First-principles data

Rb(H2SeO3)(HSeO3) in P212121 was studied in optB88-vdW, where its enthalpy of formation equals -1.13 eV/atom.
As1 Na1 S2 in P2₁/c, No. 14 was studied in PBE+D3, where its a equals 5.734 Å, its unit-cell parameter b equals 11.167 Å, its c equals 5.513 Å and its beta equals 92.59 degrees.